Computed values

At the r2SCAN+rVV10 level, the (001) surface of Fe4Pt3Pd2 [C2/m] (23.0 Å film) shows a surface energy σ of 2.5 J/m².
According to SevenNet-0 (machine-learned potential), a (001) slab of MgYRh [Pnma, #62] (12.7 Å thick film) has a surface energy σ of 1.0 J/m².
According to MACE-MPA-0 (machine-learned potential), a (001) slab of MnAlSi [P4/nmm, #129] (11.4 Å thick film) has a surface energy σ of 1.6 J/m².
At the MACE-MPA-0 (machine-learned potential) level, a (11-20) slab of WMoSi2C4 [P3m1, #156] (4.6 Å thick film) shows a surface energy σ of 2.2 J/m².
At the mBEEF level, the (100) surface of PbClI [P4/nmm] (9.5 Å film) (remark: doubtful: it includes the strain energy of another functional's geometry) shows a surface energy σ of -0.1 J/m².
At the r2SCAN meta-GGA level, a (100) slab of WRhNi6 [I4/mmm, #139] (3.6 Å thick film) (remark: doubtful: it includes the strain energy of another functional's geometry) shows a surface energy σ of 2.5 J/m².
According to GGA-PBEsol, the (10-11) surface of SrSn2Ge2 [P-3m1] (10.6 Å film) has a surface energy σ of 0.5 J/m².
According to GGA-PBEsol, a (110) slab of Zr8C3N2 [C2/m, #12] (5.6 Å thick film) has a surface energy σ of 2.3 J/m².
According to PET-OMat-S (machine-learned potential), the (100) surface of Zr2CSi [Pmn21] (6.4 Å film) has a surface energy σ of 1.4 J/m².
At the r2SCAN+D3(BJ) level, the (10-10) surface of 2H-CuAlO2 [P63/mmc] (4.9 Å film) shows a surface energy σ of 1.3 J/m².
According to PET-OMat-S (machine-learned potential), the (110) surface of Hf3Zr2CN4 [I4mm] (4.5 Å film) has a surface energy σ of 1.3 J/m².
At the HSE06 hybrid DFT level, a (110) slab of Ta3MoN4 [P2/m, #10] (10.0 Å thick film) (remark: doubtful: it includes the strain energy of another functional's geometry) shows a surface energy σ of 2.4 J/m².
At the r2SCAN meta-GGA level, a (10-10) slab of ScMnGe [P-62m, #189] (22.6 Å thick film) (remark: doubtful) shows a surface energy σ of 1.7 J/m².
At the r2SCAN meta-GGA level, a (110) slab of Hf4VN4 [I4/m, #87] (4.9 Å thick film) shows a surface energy σ of 2.9 J/m².
At the r2SCAN meta-GGA level, a (001) slab of Rh2Si [Pnma, #62] (11.1 Å thick film) shows a surface energy σ of 2.3 J/m².
At the r2SCAN+rVV10 level, the (100) surface of CoPdP [P4/nmm] (7.1 Å film) shows a surface energy σ of 2.1 J/m².